DFT results

HSE predicts that C₁₀H₈Cl₂O₄ (space group P-1, triclinic) has a computed band gap of 4.35 eV.
r2SCAN+rVV10 predicts that Ag₂CdP₂S₆ (space group C2/c, monoclinic) has a band gap pressure coefficient of 39.3 meV/GPa, a computed volumetric deformation potential of the energy gap of -1.36 eV, a computed slope of the minimum direct gap vs. ln(V/V0) of -1.36 eV and an incompressibility K of 34.5 GPa.
r2SCAN+U gives Mn3O4 (space group I41/amd) a Vzz at the O nucleus of -2.90 ×10²¹ V/m², an EFG asymmetry parameter η at the O site of 0.34, a magnitude of e²qQ/h at the O site of 1.80 MHz and a maximum oxygen nuclear quadrupole resonance (NQR) frequency of 0.527 MHz.
r²SCAN predicts that CMn₂PaSi₂ (space group P4/mmm, tetragonal) has a mean Bader charge on protactinium atoms of 1.75 e, a mean Bader charge on manganese atoms of 0.56 e, a mean Bader charge on silicon atoms of -0.70 e and a mean Bader charge on carbon atoms of -1.47 e.
r2SCAN+rVV10 gives BiBr₅Cs₂ (space group Pnma, orthorhombic) a band center ε_4p − E_VBM of occupied Br states of -1.11 eV.
HSE gives Ca₃MgN₆Pa₂ (space group C2/m, monoclinic) a computed band gap of 2.30 eV.
HSE gives HfO₆Pb₂ (space group P4₂/mnm, tetragonal) a computed direct band gap of 2.10 eV, a computed electronic band gap Eg with SOC included of 2.14 eV and a computed minimum direct band gap with spin-orbit coupling of 2.14 eV.
r2SCAN+U gives Cd₂MnO₆Pb (space group P2₁/c, monoclinic) a μ_0M_s of 0.30 T.
r2SCAN+rVV10 predicts that Bi₅In₅Sn₂ (space group C2/m, monoclinic) has a Fermi-level DOS including spin-orbit effects of 0.51 per eV per atom.
r²SCAN predicts that AgLaO₁₂P₄ (space group P2₁/c, monoclinic) has an Ag 4d electron count per atom (filled states) of 10, a band center ε_4d − E_VBM of occupied Ag states of -0.69 eV, a La 5d electron count per atom (filled states) of 1.0, a band center ε_5d − E_VBM of occupied La states of -4.52 eV, a La 4f electron count per atom (filled states) of 0.2 and a band center ε_4f − E_VBM of occupied La states of -3.20 eV.
r²SCAN gives CuCrHfS4 (space group Cm) an elastic constant C44 of 48.5 GPa, an elastic constant C55 of 18.5 GPa, an elastic constant C66 of 19.0 GPa, an elastic constant C15 of 6.8 GPa, an elastic constant C25 of 4.7 GPa and an elastic constant C35 of -9.5 GPa.
r²SCAN predicts that Cr₄GaLiSe₈ (space group F-43m, cubic) has a nearest-neighbour bond length d(Ga–Se) of 2.45 Å, a nearest-neighbour bond length d(Li–Se) of 2.48 Å and a nearest-neighbour bond length d(Cr–Se) of 2.49 Å.
r²SCAN predicts that TeZr₇ (space group Fm-3m, cubic) has a mean atomic volume of 22.6 Å³ per atom.
r²SCAN predicts that Ca₃CoN₃ (space group P6₃/m, hexagonal) has a shear modulus μ of 51.7 GPa, a Young's modulus (Y) of 129 GPa, a Poisson's coefficient ν of 0.25, a ρ_calc of 3.33 g/cm^3, an incompressibility K of 84.0 GPa and a universal anisotropic index of 0.05.
r²SCAN gives BaF₆Mg (space group C2/m, monoclinic) an elastic constant C46 of -2.5 GPa.
r²SCAN gives CO₂Sc₃ (space group Immm, orthorhombic) a Vzz at the C nucleus of 0.43 ×10²¹ V/m², an EFG asymmetry parameter η at the C site of 0.83, a Vzz at the O nucleus of 0.54 ×10²¹ V/m², an EFG asymmetry parameter η at the O site of 0.72, a magnitude of e²qQ/h at the O site of 0.336 MHz and a maximum oxygen nuclear quadrupole resonance (NQR) frequency of 0.093 MHz.
r2SCAN shifted to the HSE06 gap gives Li₃N₃U (space group Pm-3m, cubic) a direct optical absorption coefficient α at λ = 589 nm of 0.021 per μm and a theoretical maximum power conversion efficiency of a 0.5 μm thick solar cell from direct absorption of 5.4 %.
r²SCAN predicts that CCaCo₂P (space group Cmcm, orthorhombic) has a colour parameter L* of 75, a CIELAB red-green coordinate a* of 3, a b* value of -3 and a chroma in the CIE L*a*b* colour space of 4.
r²SCAN gives EuNi₅P₃ (space group Cmcm, orthorhombic) a logarithmic derivative of the magnetic moment with respect to volume of 0.01 and an incompressibility K of 163 GPa.
r²SCAN predicts that AcH₆Rh (space group R-3m, rhombohedral) has a H 1s electron count per atom (filled states) of 1.1 and a band center ε_1s − E_VBM of occupied H states of -2.54 eV.
r²SCAN predicts that MgTiCu4Ga2 (space group P4/mmm) has a shear modulus μ of 45.4 GPa, a Young's modulus (Y) of 121 GPa, a Poisson's coefficient ν of 0.34, a ρ_calc of 7.17 g/cm^3, an incompressibility K of 124 GPa and a universal anisotropic index of 3.8.
r2SCAN+U gives F₅LaMn (space group C2/c, monoclinic) an energy above the hull (EAH) of 102 meV/atom and a ρ_calc of 3.96 g/cm^3.
r²SCAN gives ordered Sr₀.₅Ca₀.₅PdP (space group P-3m1, trigonal) a Sr 4d projected DOS at the Fermi level (states/eV per Sr atom) of 0.25, a Ca 3d projected DOS at the Fermi level (states/eV per Ca atom) of 0.23, a Pd 4d projected DOS at the Fermi level (states/eV per Pd atom) of 0.49 and a P 3p projected DOS at the Fermi level (states/eV per P atom) of 0.72.
r²SCAN gives GaMn₈V₃ (space group P3m1, trigonal) a mean Bader charge on vanadium atoms of 0.82 e, a mean Bader charge on manganese atoms of -0.29 e and a mean Bader charge on gallium atoms of -0.17 e.